When trimethylgallium adsorbed on a full inhibitor layer of butanethiol (bound by BuSH + OH* → C4H9S* + H2O; 3.3 per nm²), less one molecule per cell, on amorphous HfO2 with 6.7 OH per nm² (1.19 nm² cell) is calculated with r2SCAN+rVV10 (remark: one patch of a glass that a learned potential made), the minimum Ga(molecule)–O(surface) distance is 2.12 Å, the height of the precursor Ga atom above the topmost heavy atom of the undisturbed layer is 0.0 Å and the Bader net charge of the adsorbate is -0.05 e.